Simulation summary

We ran LAK on r2SCAN geometries on an O atom (bonded to 3 In and 1 Ga at 2.03 to 2.31 Å) in amorphous InGaZnO4 of low density (4.75 g/cm³) (defect-free, quenched sample 7) (remark: such values missed their lab check; a learned potential made the glass) and found that its electric quadrupole coupling constant C_Q of the O-17 nucleus is -3.18 MHz.